## (Sc_Ga, O_N) defect pair at the 180° domain wall parallel to (10-10) in hexagonal wurtzite GaN, inversion domain boundary of zigzag IDB* type, charge state +1, defect occupying (0.333, 0.667, 0) and (-0.333, 0.333, 0) in paraelectric-cell coordinates, wall area per defect 99 Å², wall advancing as a flat plane
PBEsol on r²SCAN+rVV10 geometries results
remark: not checked against measurements; the path didn't fully converge; uncorrected for its images' field, which can attract the wall
ΔE_barrier for the DW to pass the defect, overall, easier direction: 3.576 eV
maximum cumulative energy rise as the domain wall passes the defect, harder direction: 3.591 eV